Simulation summary

[DFT-r2SCAN] Ca3Mg3InGa2 (P-62m): D_calc = 3.27 g/cm3
[r2SCAN + SOC] tetragonal LiSiBS₄ (I4̄): VB spin splitting = 0.00 meV, spin-splitting coefficient α_VB = 0.08 eV Å, conduction-band spin splitting Δ_c = 0.00 meV
[DFT-HSE06] rhombohedral TiMo(PO₄)₃ (R3c): maximum absolute site-projected moment within Mo spheres = 0.54 μB
[r2SCAN+rVV10] monoclinic Sr₂SnSe₄ (P2₁/m): E_f = -1.50 eV per atom
[r2SCAN+U] rhombohedral CaCr₄O₈ (R3̄m): EFG tensor eigenvalue V_zz for Ca = -3.46 ×10²¹ V/m², quadrupole asymmetry parameter for calcium = 0.00, magnitude of the Ca quadrupole coupling constant = 3.41 MHz, frequency of the uppermost Ca NQR line = 0.731 MHz
[DFT-r2SCAN] monoclinic Pd₃Pt₄Al₂ (C2/m): N_4d(E_F) of Pd in states/(eV·Pd atom) = 0.60, N_5d(E_F) of Pt in states/(eV·Pt atom) = 0.52, N_3p(E_F) of Al in states/(eV·Al atom) = 0.21
[DFT-r2SCAN] Zr5MoRh4 (P4/mmm): N_4d(E_F) of Zr in states/(eV·Zr atom) = 0.59, N_4d(E_F) of Mo in states/(eV·Mo atom) = 0.99, N_4d(E_F) of Rh in states/(eV·Rh atom) = 0.47
[DFT-r2SCAN] monoclinic Sc₂Fe₃Al₉ (C2/c): total magnetic moment per atom = 0.00 μ_B/atom
[DFT-r2SCAN] orthorhombic La₅V₃O₇Se₆ (Pmmn): D_calc = 6.34 g/cm3
[DFT-r2SCAN] tetragonal Fe₂PtGa (P4/mmm): R at λ = 450 nm = 50 %, R at λ = 550 nm = 56 %, R at λ = 633 nm = 59 %, R at λ = 650 nm = 60 %
[r2SCAN+rVV10] SrAu3Bi3 (P63/m): bulk resistivity times mean free path along the axis where the product is largest = 103 ×10⁻¹⁶ Ω m²
[DFT-r2SCAN] Ag4InAl2 (P3m1): E_f = 0.01 eV per atom
[DFT-r2SCAN] tetragonal LaCdSbO (P4/nmm): m_e* in the ab plane = 1.2 mₑ, electron effective mass along [001] = 0.89 mₑ
[DFT-r2SCAN] orthorhombic Y₃CO₂ (Immm) (remark: metallic, and in good metals electrons carry most of the heat): Pugh's ratio B/G = 1.40, longitudinal acoustic velocity = 7.03 km s⁻¹, sound velocity v_T (shear mode) = 4.25 km s⁻¹, v_m = 4.70 km s⁻¹, Debye temperature θ_D = 570 K, minimal lattice thermal conductivity (k_min) = 1.4 W/m-K
[r2SCAN+rVV10] orthorhombic BaBeBr₄ (Pnna): volume per atom = 30.3 Å³ per atom
[DFT-r2SCAN] tetragonal Ba₅MgIn₄ (P4/mmm): Bader volume averaged over Ba sites = 32.3 Å³, Bader volume averaged over Mg sites = 45.9 Å³, Bader volume averaged over In sites = 46.7 Å³
[r2SCAN+rVV10 shifted to the HSE06 gap] triclinic C₂₄H₃₀Ho₂O₁₈P₆ (P1̄): refractive index at 28° from [001] at a wavelength of 589 nm = 1.62, refractive index n at 54° from [010] (λ = 589 nm) = 1.72, n (λ = 589 nm, E along another direction 54° from b) = 1.83
[GW (G₀W₀@r2SCAN)] tetragonal K₂PbP₄O₁₂ (I4̄): computed smallest valence-to-conduction band separation at the same k-point = 8.53 eV, renormalisation factor Z at the valence-band maximum = 0.82, QP renormalization factor Z_CBM = 0.86, computed SOC-corrected band gap = 7.34 eV, computed SOC-corrected minimum direct gap = 7.36 eV
[DFT-r2SCAN] orthorhombic Ca₅Ga₆ (Cmmm): absorption cross section per unit volume of a small sphere in water from 400 to 700 nm = 22 μm²/μm³, absorption cross section per unit volume of a small sphere in water from 700 to 1350 nm = 7.4 μm²/μm³
[DFT-r2SCAN] monoclinic Er₃FeSi₃ (C2/m) (remark: metallic, and in good metals electrons carry most of the heat): Pugh's ratio B/G = 1.37, longitudinal acoustic velocity = 4.96 km s⁻¹, sound velocity v_T (shear mode) = 3.01 km s⁻¹, v_m = 3.33 km s⁻¹, Debye temperature θ_D = 370 K, minimal lattice thermal conductivity (k_min) = 0.85 W/m-K
[DFT-HSE06] monoclinic RbMoF₄ (P2₁/c): computed smallest valence-to-conduction band separation at the same k-point = 3.71 eV
[r2SCAN+rVV10] hexagonal NaSnSb (P6₃mc): volume per atom = 31.2 Å³ per atom
[DFT-r2SCAN] monoclinic LiNbTe₃O₁₂ (P2): E_f = -1.46 eV per atom
[r2SCAN+rVV10] cubic tricalcium diphosphide (Ca₃P₂) (Ia3̄): Pugh's ratio B/G = 2.30, longitudinal acoustic velocity = 5.82 km s⁻¹, sound velocity v_T (shear mode) = 3.05 km s⁻¹, v_m = 3.42 km s⁻¹, Debye temperature θ_D = 328 K, minimal lattice thermal conductivity (k_min) = 0.69 W/m-K
[DFT-r2SCAN] Zr10IrSb5 (I422): bulk resistivity times mean free path along the axis where the product is largest = 56.7 ×10⁻¹⁶ Ω m²
[r2SCAN+rVV10] monoclinic Li₃Y₂NpTe₆ (C2/m): N_V (300 K) = 9.3e+18 per cm³, separation of the two highest valence bands in the VBM spin channel = 0.22 eV, depth of the opposite-spin valence-band top below the VBM = 0.60 eV
[r2SCAN+rVV10] tetragonal Ba₂CaPd₄Sb₃ (P4̄m2): R at λ = 450 nm = 34 %, R at λ = 550 nm = 34 %, R at λ = 633 nm = 48 %, R at λ = 650 nm = 49 %
[DFT-r2SCAN] monoclinic Rb₂LuSi₄O₁₀F (P2₁/m): 3p orbital population per Si atom (occupied states) = 0.9, barycentre of the filled part of the Si 3p band referenced to the valence band edge E_v = -4.55 eV, 2p orbital population per O atom (occupied states) = 5.2, barycentre of the filled part of the O 2p band referenced to the valence band edge E_v = -2.57 eV, 2p orbital population per F atom (occupied states) = 5.6, barycentre of the filled part of the F 2p band referenced to the valence band edge E_v = -3.17 eV
[DFT-r2SCAN] Na3TaF8 (C2/c): E_f = -3.34 eV per atom
[DFT-r2SCAN] tetragonal MnNi₅Si (P4/mmm): total magnetic moment per atom = 0.66 μ_B/atom
[DFT-r2SCAN] rhombohedral Sc₄MgIr₂Ga (R3̄m): EFG tensor eigenvalue V_zz for Mg = -0.30 ×10²¹ V/m², quadrupole asymmetry parameter for magnesium = 0.00, magnitude of the Mg quadrupole coupling constant = 1.47 MHz, frequency of the uppermost Mg NQR line = 0.440 MHz, EFG tensor eigenvalue V_zz for Ga = 0.84 ×10²¹ V/m², quadrupole asymmetry parameter for gallium = 0.00
[DFT-r2SCAN] hexagonal Ca₃Zn₄P₂ (P6̄2m): unscreened Drude plasma frequency ħω_p = 2.94 eV, smallest eigenvalue of the unscreened plasma frequency tensor = 1.85 eV, lowest bulk plasmon energy = 0.92 eV, onset of interband transitions = 0.92 eV, energy width of the transparent range above the plasmon = 0.00 eV, solar absorptance α_s (opaque) = 51 %